Simulation summary

TaMo2 (space group P4/mmm) was studied in EAM (force field), where its single-crystal elastic constant C44 equals 103.8 GPa, its Hill-averaged Poisson ratio equals 0.314, its v_L (polycrystal) equals 5.389 km/s, its S-wave velocity of the polycrystalline material equals 2.807 km/s and its Debye temperature derived from elastic moduli equals 368.7 K.
I_Se in Co₃Sn₂Se₂ (space group R-3m) (site fraction 1/8) was studied in optB88-vdW (remark: doubtful: the smearing may have much effect on the result), where its net spin magnetization integrated over the cell equals 4.052 Bohr magnetons and its highest spin magnetic moment among all atomic sites equals 0.398 Bohr magnetons.
Nb5Ir4Rh (space group P4/mmm) was studied in GGA-PBEsol, where its average DOS within approximately ±0.2 eV of the Fermi level equals 0.817 states/eV per atom, its Voigt–Reuss–Hill shear modulus equals 108.6 GPa, its E_Hill equals 287.6 GPa, its single-crystal elastic constant C11 equals 443.7 GPa, its single-crystal elastic constant C12 equals 137.5 GPa and its single-crystal elastic constant C13 equals 215.2 GPa.
Within DFT-LDA, the (100) surface of MnPt₂Cu₆ (space group C2/m) (21.0 Å slab) (remark: not the ground state) is found to have a work function of 4.51 eV.
Within HSE03, the (11-20) surface of MgLaSc₂Pd₄ (space group R-3m) (11.4 Å slab) is found to have a calculated energy band gap of 0.00 eV.
Within DFT-LDA, Pb substituting for Ge in Sc3CoIn3Ge2 (space group P31m) (1 in 6) (remark: doubtful: it includes the strain energy of another functional's geometry) is found to have a substitution energy E_sub of 1.07 eV.
Within PET-MAD-S 1.6 (machine-learned potential), SrRhBi (space group P21/m) is found to have a heat of formation of -0.58 eV/atom.
Cr2Co2NiPt3 (space group Fmmm) was studied in PET-OMat-S (machine-learned potential), where its volume per atom equals 13.1 Å³/atom.